Simulation summary

According to r²SCAN, Cu3WAsSe3 (P2) (no spin) has a density of 6.49 g/cm³ and a cohesive energy of 4.05 eV/atom.
At the r²SCAN level, Li10Lu10O19 (Imm2) shows a density of 7.38 g/cm³, an energy above competing phases of 27 meV/atom and a cohesive energy of 5.98 eV/atom.